{"compound": "ALD surface step HI* + F* → HF* + I* on Ru(0001) with 11.8 nm⁻² of preadsorbed F", "system": "slab cell with a surface area of 1.02 nm²", "method": "rev-vdW-DF2", "remark": "this method missed its lab check on clean surfaces' barriers; an adsorbed state may be short-lived; the barrier may be far too high, as the top wasn't joined to the reactant; a lower path, on which other bonds change too, may exist; no saddle, as the path falls straight to the products", "peak energy of the proposed pathway relative to the adsorbed products at infinite separation [eV]": 2.41}